{"compound": "initially bare Mo(110), after adsorbing 4.8 N per nm²", "system": "0.84 nm² cell", "method": "r²SCAN+rVV10", "mean Bader charge (added N bonded to 3 Mo) [e]": -1.28, "mean N-Mo bond length (added N bonded to 3 Mo) [Å]": 1.958}
{"compound": "initially bare Si(100), with buckled dimers (p(2×2)), after adsorbing 16.9 F per nm²", "system": "1.18 nm² cell", "method": "r²SCAN+rVV10", "remark": "a rebuilt layer, which a real surface needn't reach", "mean Bader charge (added F bonded to 1 Si) [e]": -0.86, "mean F-Si bond length (added F bonded to 1 Si) [Å]": 1.583}
{"compound": "initially bare Si0.5Ge0.5(100), with buckled dimers (p(2×2)), after adsorbing 1.6 HCl per nm²", "system": "surface area of 1.23 nm² per cell", "method": "r²SCAN+rVV10", "remark": "one random arrangement of the alloy", "mean Bader charge (added H bonded to 1 Ge) [e]": -0.28, "mean H-Ge bond length (added H bonded to 1 Ge) [Å]": 1.532}
{"compound": "F/Ge(100), coverage 7.8 F nm⁻², adsorbed on the clean p(2×2) buckled-dimer reconstruction", "system": "surface area of 1.28 nm² per cell", "method": "r²SCAN+rVV10", "remark": "a rebuilt layer, which a real surface needn't reach", "mean Bader charge (added F bonded to 1 Ge) [e]": -0.69, "mean F-Ge bond length (added F bonded to 1 Ge) [Å]": 1.725}
{"compound": "N-covered Cu(110) at a coverage of 11.2 N atoms/nm², starting from the clean surface", "system": "surface area of 0.72 nm² per cell", "method": "r²SCAN+rVV10", "remark": "a rebuilt layer, which a real surface needn't reach", "mean Bader charge (added N bonded to 6 Cu, with at least one of those over 0.6 Å above it) [e]": -1.33, "mean N-Cu bond length (added N bonded to 6 Cu, with at least one of those over 0.6 Å above it) [Å]": 1.907}
{"compound": "O-covered Ru(0001) at a coverage of 1.3 O atoms/nm², starting from the clean surface", "system": "surface area of 0.76 nm² per cell", "method": "r²SCAN+rVV10", "mean Bader charge (added O bonded to 3 Ru, in an hcp hollow) [e]": -0.92, "mean O-Ru bond length (added O bonded to 3 Ru, in an hcp hollow) [Å]": 1.984}
{"compound": "β-Si3N4(0001) with 6.0 F and 6.0 NH per nm², after replacing 0.7 N per nm² by 3 F each", "system": "1.50 nm² cell", "method": "r²SCAN+rVV10", "remark": "a rebuilt layer, which a real surface needn't reach", "mean Bader charge (added F bonded to 1 Si) [e]": -0.86, "mean F-Si bond length (added F bonded to 1 Si) [Å]": 1.575}
{"compound": "HCl/a-HfO₂ (coverage 15.1 nm⁻², clean starting surface)", "system": "surface area of 1.20 nm² per cell", "method": "r²SCAN+rVV10", "remark": "a rebuilt layer, which a real surface needn't reach; one patch of a glass that a learned potential made", "mean Bader charge (added Cl bonded to 1 Hf) [e]": -0.65, "mean Cl-Hf bond length (added Cl bonded to 1 Hf) [Å]": 2.425}
{"compound": "initially bare monoclinic ZrO2(-111), after replacing 1.5 O per nm² by 2 Cl each", "system": "1.33 nm² cell", "method": "r²SCAN+rVV10", "mean Bader charge (added Cl bonded to 2 Zr) [e]": -0.70, "mean Cl-Zr bond length (added Cl bonded to 2 Zr) [Å]": 2.686}
{"compound": "Cl-substituted, OH-terminated amorphous InGaZnO₄ (rearranged, 6.9 OH nm⁻² replaced)", "system": "surface area of 1.16 nm² per cell", "method": "r²SCAN+rVV10", "remark": "a rebuilt layer, which a real surface needn't reach; one patch of a glass that a learned potential made", "mean Bader charge (added Cl bonded to 1 Ga and 1 In) [e]": -0.59, "mean Cl-In bond length (added Cl bonded to 1 Ga and 1 In) [Å]": 2.557, "mean Cl-Ga bond length (added Cl bonded to 1 Ga and 1 In) [Å]": 2.284}
{"compound": "amorphous Al₂O₃ with F (rearranged, 0.9 HF adsorbed per nm²)", "system": "surface area of 1.11 nm² per cell", "method": "r²SCAN+rVV10", "remark": "a rebuilt layer, which a real surface needn't reach; one patch of a glass that a learned potential made", "mean Bader charge (added H bonded to 1 O) [e]": 0.66, "mean H-O bond length (added H bonded to 1 O) [Å]": 0.981}
{"compound": "initially bare bixbyite In2O3(111), after replacing 3.4 O per nm² by 2 Cl each", "system": "1.78 nm² cell", "method": "r²SCAN+rVV10", "remark": "a rebuilt layer, which a real surface needn't reach", "mean Bader charge (added Cl bonded to 3 In) [e]": -0.62, "mean Cl-In bond length (added Cl bonded to 3 In) [Å]": 2.705}